DFT results

Task: estimate the DFT (PBEsol) result for AlB2N3 in I-4m2 (-0.8% biaxial strain in the (001) plane) (remark: doubtful).
Answer: hole mass (harmonic mean over directions) 0.777 m_e

Task: estimate the DFT (PBEsol) result for rhombohedral perovskite lanthanum aluminum oxide (ε_biax = +1% in the (0001) plane, all other strains zero).
Answer: mean distance to the nearest neighbour 2.031 Å, shortest distance from Al to its first shell of neighbours 1.917 Å and longest distance from Al to its first shell of neighbours 1.917 Å

Task: estimate the DFT-LDA result for rock-salt SrSe in Fm-3m.
Answer: formation energy -2.13 eV per atom
As measured, it has a formation enthalpy of -406 kJ/mol (298.15 K).

Q: What does DFT (PBEsol) give for Cu2As in P4/nmm?
A: The density of states within about 0.2 eV of the Fermi level is 0.335 states/eV per atom.